Calculated properties

Task: estimate the GGA-PBEsol result for TiPtGe$_2$ (Pmn2$_1$).
Answer: volume 16.2 Å3/atom

Q: What does LAK give for Ga$_5$N$_2$PSbAs (Cm) (remark: doubtful: it includes the strain energy of another functional's geometry)?
A: The ΔH$_f$ is -0.24 eV/atom.

Q: What does HSE06@PBE give for an ultrathin sheet of Sb$_2$Se$_3$ (Pnma) (2 layers)?
A: The calculated band gap is 1.22 eV.
Experiment gives bulk Sb2Se3 (Pnma) a band gap of 1.2 eV (300 K).

Task: estimate the PBE+D3(BJ) result for a (11-20) slab of ordered AlP$_{0.75}$As$_{0.25}$ (R3m) (9.8 Å film).
Answer: calculated band gap 0.94 eV

Task: estimate the r²SCAN+D3(BJ) result for an ultrathin sheet of ordered GaSe$_{0.5}$S$_{0.5}$ (Cm) (2 layers) (remark: doubtful).
Answer: E$_{vac}$ − E$_{CBM}$ 3.58 eV

Task: estimate the r²SCAN+D3(BJ) result for a neutral vacancy on the silicon sublattice (site 2 of 2) in MgZnSi$_2$N$_4$ (Pc) (32-atom cell).
Answer: net spin magnetization integrated over the cell 4 μB and highest spin moment of any atom 0.579 μB

Task: estimate the PET-OMat-S (machine-learned potential) result for a neutral vacancy on the cadmium sublattice (next to 4 Se) in ordered CdS$_{0.2}$Se$_{0.8}$ (Imm2) (30-atom cell, from the pure elements).
Answer: ΔE$_f$ 3.31 eV

Q: What does GGA-PBEsol give for an ultrathin sheet of ordered In$_{0.5}$Ga$_{0.5}$S (R3m) (3 layers) (remark: doubtful)?
A: The E$_{vac}$ − E$_{CBM}$ is 5.16 eV.